Computed values

cyclo[CCH(O)CH2CH2CCHCH2CH2] adsorbed on Ru(0001) was studied in RPBE//rev-vdW-DF2 (remark: the same calculation in rev-vdW-DF2 missed its lab check), where its formation energy (gas-phase references: H2O, CH4, H2) equals 10.37 eV.
adsorbed SiOC(CH3)(CHC(CH3)(O)) on Mo(110) was studied in r2SCAN+rVV10//rev-vdW-DF2 (remark: the same calculation in rev-vdW-DF2 missed its lab check; some starts fell apart, so it may be short-lived), where its formation energy ΔEf with respect to gaseous CH4, H2O, SiH4 and H2 equals 2.51 eV.